Simulation summary

Within PBEsol, Sc$_{6}$Ga$_{2}$N(111) surface in #225 (5.0 Å thick film) is found to have a surface energy per unit area of 1.44 J m-2.

The (010) surface of Sr3In4Ge2 in C2/m (9.2 Å film) was studied in WC (remark: doubtful: it includes the strain energy of another functional's geometry), where its surface energy per unit area equals 0.80 J m-2.

BeZn$_{3}$SeTe$_{3}$(010) surface in #8 (10.3 Å thick film) was studied in r2SCAN+D4 (remark: doubtful: it includes the strain energy of another functional's geometry), where its surface energy per unit area equals 0.37 J m-2.

Within PBEsol, Sc$_{2}$O(100) surface in #141 (10.9 Å thick film) is found to have a surface energy per unit area of 1.27 J m-2.

Sc$_{5}$AsSe$_{5}$(010) surface in #12 (8.1 Å thick film) was studied in r2SCAN, where its surface energy per unit area equals 0.52 J m-2.

BaNiRuGe$_{2}$(100) surface in #119 (6.1 Å thick film) was studied in LDA (remark: doubtful: it includes the strain energy of another functional's geometry), where its surface energy per unit area equals 1.48 J m-2.

Within r2SCAN+rVV10, Ca$_{2}$NH(11-20) surface in #166 (14.1 Å thick film) is found to have a surface energy per unit area of 1.40 J m-2.

BaMg$_{2}$As$_{2}$(100) surface in #139 (8.6 Å thick film) was studied in HSE06, where its surface energy per unit area equals 0.86 J m-2.

Within HSE06, SrZnBiH(11-20) surface in #156 (13.5 Å thick film) is found to have a surface energy per unit area of 0.51 J m-2.

Within r2SCAN, Hg$_{2}$Zn$_{3}$Se$_{2}$Te$_{3}$(11-20) surface in #160 (4.3 Å thick film) is found to have a surface energy per unit area of 0.21 J m-2.

Within r2SCAN+SOC, MgHfPtPd(110) surface in #216 (11.4 Å thick film) (remark: doubtful: it includes the strain energy of another functional's geometry) is found to have a surface energy per unit area of 1.50 J m-2.

Within PET-MAD-S 1.6 (machine-learned potential), Al$_{6}$AsSb$_{5}$(100) surface in #5 (12.9 Å thick film) is found to have a surface energy per unit area of 0.65 J m-2.

Within HSE06, CsLiTiF$_{6}$(11-20) surface in #149 (10.6 Å thick film) is found to have a surface energy per unit area of 0.47 J m-2.

V$_{2}$MoB$_{4}$(100) surface in #71 (7.5 Å thick film) was studied in r2SCAN, where its surface energy per unit area equals 3.55 J m-2.

The (110) surface of BaSrMgIn in F-43m (8.8 Å film) was studied in HSE06 (remark: doubtful: it includes the strain energy of another functional's geometry), where its surface energy per unit area equals 0.51 J m-2.

The (001) surface of TiNb4C4 in I4/m (4.4 Å film) was studied in MACE-MPA-0 (machine-learned potential), where its surface energy per unit area equals 2.07 J m-2.

D019 Ni$_{3}$Sn(10-10) surface (9.1 Å thick film) was studied in PBEsol, where its surface energy per unit area equals 1.58 J m-2.

La$_{4}$RuIr(100) surface in #65 (4.7 Å thick film) was studied in r2SCAN+SOC (remark: doubtful: it includes the strain energy of another functional's geometry), where its surface energy per unit area equals 0.82 J m-2.

Within MACE-MPA-0 (machine-learned potential), Mg$_{3}$La$_{3}$Au$_{2}$In(10-10) surface in #189 (6.5 Å thick film) is found to have a surface energy per unit area of 0.83 J m-2.

La$_{2}$HfZrPt$_{2}$(001) surface in #72 (7.0 Å thick film) was studied in PBEsol, where its surface energy per unit area equals 1.45 J m-2.

Within r2SCAN, Ca$_{5}$As$_{4}$P$_{4}$(010) surface in #12 (18.1 Å thick film) is found to have a surface energy per unit area of 0.64 J m-2.

Within SevenNet-l3i5 (machine-learned potential), Y$_{2}$Rh$_{2}$In(010) surface in #71 (8.7 Å thick film) is found to have a surface energy per unit area of 1.28 J m-2.

Ru$_{4}$PdSi$_{5}$(110) surface in #123 (4.1 Å thick film) was studied in HSE06 (remark: doubtful: it includes the strain energy of another functional's geometry), where its surface energy per unit area equals 1.66 J m-2.

FePt$_{3}$Ga(100) surface in #15 (6.5 Å thick film) was studied in HSE06 (remark: doubtful: it includes the strain energy of another functional's geometry), where its surface energy per unit area equals 1.49 J m-2.